Within r2SCAN, a (110)-oriented surface of Ag4CuZn5 in P4/mmm, #123 (6.3-Å-thick slab) is found to have a mean density of states in a window of roughly ±0.2 eV centred on EF of 0.325 states/eV per atom.
A (110)-oriented surface of Ca2LaCu in P4mm, #99 (7.6-Å-thick slab) was studied in vdW-DF3-opt1, where its mean density of states in a window of roughly ±0.2 eV centred on EF equals 1.404 states/eV per atom.
A (110)-oriented surface of L21 NbCo2Al (8.3-Å-thick slab) was studied in HSE06, where its mean density of states in a window of roughly ±0.2 eV centred on EF equals 0.267 states/eV per atom, its spin polarization near EF equals 52.16 % and its largest on-site spin moment equals 1.538 μ_B.
Within r2SCAN, LaNbMnGe2 in I-4m2, #119 is found to have a mean density of states in a window of roughly ±0.2 eV centred on EF of 0.533 states/eV per atom, a spin polarization near EF of 18.89 % and a largest on-site spin moment of 3.393 μ_B.
Within HSE06, Sr2IrGe in Amm2, #38 is found to have a mean density of states in a window of roughly ±0.2 eV centred on EF of 0.397 states/eV per atom and an average Fermi velocity of 5.757 10⁵ m/s.
A (11-20) film of La2SbSe (thickness ≈ 9 Å, indexed as {110} in the underlying cubic cell) was studied in r2SCAN, where its mean density of states in a window of roughly ±0.2 eV centred on EF equals 0.477 states/eV per atom.
Within LDA, PdNiGe2 in P21/m, #11 is found to have a mean density of states in a window of roughly ±0.2 eV centred on EF of 0.345 states/eV per atom.
Within HSE12s, a (100) film of MgY4In3 (thickness ≈ 10 Å, indexed as {110} in the underlying cubic cell) is found to have a mean density of states in a window of roughly ±0.2 eV centred on EF of 0.617 states/eV per atom.
The (110) surface of Ti2NiAu in P4mm (11.1 Å film) was studied in HSE06, where its mean density of states in a window of roughly ±0.2 eV centred on EF equals 0.505 states/eV per atom.
Within LDA, a (10-11) film of Ta2W3Mo2 (roughly 11 angstroms thick, using the ordered phase's crystallographic axes, outermost tantalum atoms replaced by aluminum) is found to have a mean density of states in a window of roughly ±0.2 eV centred on EF of 0.590 states/eV per atom.
Within HSE12, a (110)-oriented surface of Mg2Y2Cu in Ibam, #72 (11.5-Å-thick slab) is found to have a mean density of states in a window of roughly ±0.2 eV centred on EF of 0.659 states/eV per atom.
A (110) film of Cu4Al (about 12 Å thick ({210} on the underlying cubic axes), with Pt for the outermost Cu) was studied in optPBE-vdW, where its mean density of states in a window of roughly ±0.2 eV centred on EF equals 0.324 states/eV per atom.
TaWN in P4/nmm, #129 was studied in HSE06, where its mean density of states in a window of roughly ±0.2 eV centred on EF equals 0.219 states/eV per atom.
Within HISS, a (101)-oriented surface of Ti4Ru5Ge in P4/mmm, #123 (9.0-Å-thick slab) is found to have a mean density of states in a window of roughly ±0.2 eV centred on EF of 0.222 states/eV per atom.
Within PBEsol, YZn2Ge2 in Cmcm, #63 is found to have a mean density of states in a window of roughly ±0.2 eV centred on EF of 0.293 states/eV per atom.
A (100) film of BaPtGa3 (approx. thickness 11 Å, In instead of the outermost Ga) was studied in HSE06, where its mean density of states in a window of roughly ±0.2 eV centred on EF equals 0.458 states/eV per atom.